Calculations on a (3 0 1)-oriented Au4Ti surface (#87) with r2SCAN yield a work function of 4.48 eV.
Calculations on a (02-21)-oriented Bi12FeRh3 surface (#148) (non-spin-polarized) with LDA yield a work function of 4.25 eV.
With r2SCAN, we obtain for a (2 1 0)-oriented Fe5Mn surface (#216) a work function of 4.00 eV.
Calculations on a (1 0 5)-oriented CrGdNiSi4Sm surface (#59) with r2SCAN yield a work function of 3.98 eV.
Calculations on a (1 0 2)-oriented Ni2Pd3 surface (#129) with PBEsol yield a work function of 4.93 eV.
Calculations on the (10-14) surface of Zr2Nb4Fe7 (R-3m) with r2SCAN yield a work function of 3.57 eV.
Calculations on a (1 0 1)-oriented D8m pentamolybdenum trisilicide surface with r2SCAN yield a work function of 4.43 eV.
With r2SCAN, we obtain for the (11-22) surface of Zr5Pb3O (P63/mcm) a work function of 3.74 eV.